## the reaction Ru(PhEt)(chd)* → Ru(cyclo[CH2CHCHCHCHCH])(PhEt)* + H* on Ru(10-15), PhEt: ethylbenzene, chd: 1,3-cyclohexadiene
harmonic transition-state theory on r2SCAN+rVV10//rev-vdW-DF2 results
remark: the same calculation in rev-vdW-DF2 missed its lab check on barriers
log10 of the backward rate constant in site⁻¹ s⁻¹ at 300 °C and unit coverages: 5.3
common logarithm of the reaction probability per molecule striking the surface from the gas at 300 °C: 0.0

## reaction SiOCH(CH3)2* → CH3CH(CH3)O* + Si* on Si-terminated C54-TiSi2(111)
harmonic transition-state theory on optB88-vdW//rev-vdW-DF2 results
remark: the same calculation in rev-vdW-DF2 missed its lab check on barriers; the surface itself rearranges
log10 of the backward rate constant in site⁻¹ s⁻¹ at 300 °C and unit coverages: 4.6

## reaction Mo((CH3)3CN)2(N(CH3)2)2* → Mo((CH3)3CN)2(CH3NCH2)(N(CH3)2)* + H* on Si-terminated hexagonal MoSi2(10-11)
harmonic transition-state theory on RPBE//rev-vdW-DF2 results
remark: further bonds break past the saddle
log10 of the backward rate constant in site⁻¹ s⁻¹ at 300 °C and unit coverages: -1.4
common logarithm of the reaction probability per molecule striking the surface from the gas at 300 °C: -30.0

## the reaction SiH3OC(CH3)(CHC(CH3)(O))* → acac* + SiH3* on Mo(111), acac: acetylacetonate
harmonic transition-state theory on rev-vdW-DF2 results
remark: this method missed its lab check on barriers; it probably has a faster way to split; only an estimate, as no saddle converged
log10 of the backward rate constant in site⁻¹ s⁻¹ at 300 °C and unit coverages: -2.6
common logarithm of the reaction probability per molecule striking the surface from the gas at 300 °C: 0.0